Calculated properties

Au4N3Br2Cl (C2), +1.5% [100] uniaxial strain / r²SCAN / strain energy per atom: 0.699 meV/atom / uniaxial stress σ (positive in tension): 0.759 GPa
zinc aluminate spinel (Fd-3m), +2.4% isotropic strain within the (001) plane / SevenNet-0 (machine-learned potential) / strain energy per atom: 7.974 meV/atom / average in-plane stress (σ_xx + σ_yy)/2 (tensile > 0): 5.328 GPa
SiGe3 (P-4m2), +2.4% biaxial strain in the (001) plane / GGA-PBEsol / strain energy per atom: 10.52 meV/atom / average in-plane stress (σ_xx + σ_yy)/2 (tensile > 0): 3.046 GPa
intermetallic RhCo (R-3m), -1% isotropic strain within the (11-20) plane / MACE-MPA-0 (machine-learned potential) / strain energy per atom: 3.698 meV/atom / average in-plane stress (σ_xx + σ_yy)/2 (tensile > 0): -4.661 GPa
NaSrP (P-62m), +1% biaxial strain in the (0001) plane, other dimensions held / GGA-PBE / strain energy per atom: 1.161 meV/atom / average in-plane stress (σ_xx + σ_yy)/2 (tensile > 0): 0.869 GPa
tin carbide (SnC) (P63mc), -2.4% strain along [1-100], no Poisson relaxation / GGA-PBE / strain energy per atom: 7.718 meV/atom / uniaxial stress σ (positive in tension): -6.239 GPa
Ti10Ge5Si (Amm2), +3% biaxial strain in the (100) plane / PET-OMAD-S (machine-learned potential) / strain energy per atom: 27.39 meV/atom / average in-plane stress (σ_xx + σ_yy)/2 (tensile > 0): 8.955 GPa
magnesium zinc tin oxide (MgZnSnO4) (Imma), +1.6% isotropic strain within the (001) plane / rigid-ion Morse (force field) / strain energy per atom: 1.191 meV/atom / average in-plane stress (σ_xx + σ_yy)/2 (tensile > 0): 0.823 GPa
titanium platinum silicide (TiPtSi) (Pnma), +1.6% isotropic strain within the (001) plane / PET-OMAD-S (machine-learned potential) / strain energy per atom: 7.056 meV/atom / average in-plane stress (σ_xx + σ_yy)/2 (tensile > 0): 4.729 GPa
Fe2ZrSi2 (I4/mmm), +1.2% biaxial strain in the (001) plane / MACE-MPA-0 (machine-learned potential) / strain energy per atom: 1.370 meV/atom / average in-plane stress (σ_xx + σ_yy)/2 (tensile > 0): 1.385 GPa
intermetallic AuAg3In (R3m), +3% isotropic strain within the (0001) plane / GGA-PBEsol (remark: doubtful) / strain energy per atom: 14.04 meV/atom
ordered Sn0.25Si0.25Ge0.5 (Pm), +1% [001] uniaxial strain / GGA-PBEsol / strain energy per atom: 0.861 meV/atom / uniaxial stress σ (positive in tension): 1.207 GPa
zinc metatitanate (ZnTiO3) (Pna21), +1.5% isotropic strain within the (001) plane / GGA-PBE / strain energy per atom: 3.004 meV/atom / average in-plane stress (σ_xx + σ_yy)/2 (tensile > 0): 3.248 GPa
tetragonal PbTiO3 (P4mm), +2.4% uniaxial strain along [100], other dimensions held / GGA-PBE / strain energy per atom: 3.769 meV/atom / uniaxial stress σ (positive in tension): 3.861 GPa
ordered GeS0.5Te0.5 (Cm), +1.2% [100] uniaxial strain / SevenNet-0 (machine-learned potential) (remark: doubtful: it relaxed to a cell whose proportions differ from the given one's by over 8%) / strain energy per atom: 0.352 meV/atom / uniaxial stress σ (positive in tension): 0.327 GPa
intermetallic Mn3Co3Pt2 (P4mm), -2.4% [110] uniaxial strain / PET-OMat-S (machine-learned potential) (remark: not the ground state) / strain energy per atom: 4.840 meV/atom / uniaxial stress σ (positive in tension): -5.084 GPa